Simulation summary

compound; space group; method; σ_abs/V for a small spherical nanoparticle in water at λ = 400–700 nm [μm²/μm³]; σ_abs/V for a small spherical nanoparticle in water at λ = 700–1350 nm [μm²/μm³]
cubic ordered Zr3In0.5Ga0.5; Pm-3, No. 200; r2SCAN; 16; 4.1
monoclinic Pd3Sn2Ge; P21/m, No. 11; r2SCAN; 16; 3.9